Simulation summary

- La4ON2 in No. 166: r2SCAN+rVV10 ρλ product along the least favorable axis 77.3 ×10⁻¹⁶ Ω m², charge-current spin polarization P_j -22 %
- Sc2HfP in Cmcm: r²SCAN imaginary part of the interband dielectric function at 0.5 eV 38, imaginary part of the interband dielectric function at 0.75 eV 31, imaginary part of the interband dielectric function at 1 eV 23, imaginary part of the interband dielectric function at 1.25 eV 19, imaginary part of the interband dielectric function at 1.5 eV 17, imaginary part of the interband dielectric function at 2 eV 20
- PuHCl2 in No. 160: r2SCAN+rVV10 shifted to the HSE06 gap long-wavelength limit of the optical refractive index n_∞ 1.96, ion-clamped dielectric constant 3.84, index of refraction at 589 nm 2.02, long-wavelength Δn 0.171, 589 nm birefringence 0.224, Abbe number (ν_d) 15
- TaIr2Pd in No. 123: r²SCAN bulk elastic modulus 306 GPa
- YFeAl in No. 74: r²SCAN bulk elastic modulus 82 GPa
- CsTiPS5 in No. 2: r2SCAN+rVV10 shifted to the HSE06 gap long-wavelength limit of the optical refractive index n_∞ 2.34, ion-clamped dielectric constant 5.48, index of refraction at 589 nm 2.64, long-wavelength Δn 0.276, 589 nm birefringence 0.528, direct absorption onset at α = 1 μm⁻¹ 2.34 eV
- Hf2Mn in No. 12: r²SCAN DOS at the Fermi level 0.72 per eV per atom
- LaMn6Sn4Ge2 in No. 191: r²SCAN number of 5s electrons per tin atom in filled states 1.5, band center ε_5s − E_F of occupied Sn states -7.42 eV, number of 5p electrons per tin atom in filled states 2.9, band center ε_5p − E_F of occupied Sn states -3.19 eV, number of 4s electrons per germanium atom in filled states 1.5, band center ε_4s − E_F of occupied Ge states -9.14 eV
- RbSnSeS2 in No. 2: r2SCAN+rVV10 electron effective mass for density of states calculations 0.78 m_e, electron effective density of states (Nc) at room temperature 1.7e+19 cm⁻³, splitting between the lowest and second-lowest conduction bands 0.69 eV, effective mass (holes) 1.8 m_e, hole DOS mass m_dh 2.3 m_e, VB effective density of states at room temperature 8.6e+19 cm⁻³
- MnVO(PO4) in No. 2: r2SCAN+U E_above_hull 49 meV per atom, crystal density 3.91 g/cm³
- Ba5Re3O15Br in P63cm: r²SCAN theoretical E_g^dir 3.07 eV, theoretical band-gap energy (incl. SOC) 3.03 eV
- Ni4TiGeO8 in No. 216: HSE06 theoretical band gap E_g 4.18 eV
- Cs3Cr2Cl9 in P63/mmc: r2SCAN+U+rVV10 average spin moment per Cr atom including induced moments 3 μ_B
- Cs2CeThSe4 in P2/m: r2SCAN+rVV10 ⟨q_Bader⟩(Cs) 0.74 e, ⟨q_Bader⟩(Ce) 1.72 e, ⟨q_Bader⟩(Th) 2.12 e, ⟨q_Bader⟩(Se) -1.33 e
- Cs2Ag2PbBr6 in No. 12: r2SCAN+rVV10 VB1–VB2 splitting 0.39 eV
- CaCoHf2N4 in No. 63: r²SCAN ⟨q_Bader⟩(Ca) 1.50 e, ⟨q_Bader⟩(Co) 0.86 e, ⟨q_Bader⟩(Hf) 2.34 e, ⟨q_Bader⟩(N) -1.76 e
- RbLiUBr6 in No. 163: r2SCAN+U VB effective density of states at room temperature 1e+21 cm⁻³, separation of the two highest valence bands in the VBM spin channel 0.00 eV, E_VBM − E_VBM(opposite spin) 0.84 eV
- Y4SnTeSe2 in P2/m: r2SCAN+rVV10 C_abs/V of a small sphere in water (400–700 nm) 19 μm²/μm³, C_abs/V of a small sphere in water (700–1350 nm) 14 μm²/μm³
- LaAgOSe in No. 129: r2SCAN + SOC spin splitting of the valence band 0.00 meV, α (VB spin splitting) 0.00 eV Å, conduction-electron spin splitting 0.00 meV, linear spin-splitting coefficient of the conduction band 0.00 eV Å
- Bi2NiScO6 in Pc: r2SCAN+U electron effective mass for density of states calculations 11 m_e, electron effective density of states (Nc) at room temperature 8.7e+20 cm⁻³, energy of the next same-spin conduction band above the lowest conduction band 2.93 eV, effective mass (holes) 5.8 m_e, hole DOS mass m_dh 8.0 m_e, VB effective density of states at room temperature 5.6e+20 cm⁻³
- CaBr2·6H2O in P321: r2SCAN+rVV10 shifted to the HSE06 gap RI at 589 nm (polarization ⊥ c) 1.65, n (E ∥ c, λ = 589 nm) 1.60
- Mn2NiGaN in No. 123: r²SCAN magnetization M 0.00 μB/atom
- Sr2Ca3Ag2 in No. 12: r²SCAN (remark: metallic, and in good metals electrons carry most of the heat) B/G 2.56, speed of sound (longitudinal) 3.19 km/s, shear wave velocity 1.62 km/s, average sound velocity 1.81 km/s, T_Debye 163 K, lower limit of lattice thermal conductivity 0.33 W m⁻¹ K⁻¹
- La2NiAu in No. 31: r²SCAN unscreened Drude plasma energy 3.28 eV, lowest principal unscreened plasma frequency 2.83 eV, lowest plasmon frequency 11.35 eV, −Re(ε)/Im(ε) at a wavelength of 633 nm 0.34, α_s (opaque sample) 39 %, daylight transmittance of a 10 nm film 27 %
- SrAg2CuF6 in No. 14: r²SCAN modulus of rigidity 16.2 GPa, elastic modulus 45.0 GPa, ν 0.39, crystal density 5.43 g/cm³, modulus of hydrostatic compression 63.8 GPa, universal anisotropy index (5G_V/G_R + K_V/K_R − 6) 0.94
- Ni2V8O15 in No. 15: r2SCAN+U volume scaling exponent of the magnetic moment 0.28, modulus of hydrostatic compression 223 GPa
- Ta4NiPt in No. 124: r²SCAN bulk elastic modulus 240 GPa
- Cs2FeTiS4 in Fddd: HSE06 theoretical band gap E_g 2.10 eV
- Rh3Cu7 in C2/m: r²SCAN lightness in the CIE L*a*b* color space 84, CIE 1976 a* coordinate 1, CIELAB yellow-blue coordinate b* 3, metric chroma C*_ab 3
- AcMg3Sb3 in No. 148: r2SCAN+rVV10 Sb 5p-band center vs. VBM (occupied states) -1.78 eV
- CsCl-type TbZn: r²SCAN R at λ = 450 nm 50 %, R at λ = 550 nm 51 %, R at λ = 633 nm 52 %, R at λ = 650 nm 52 %
- Cs2KP in No. 194: r2SCAN+rVV10 abs(C_Q) for K 6.82 MHz, position of the highest-frequency peak in the potassium NQR spectrum 3.41 MHz, electric field gradient V_zz at P 0.41 ×10²¹ V/m², EFG asymmetry parameter η at the P site 0.00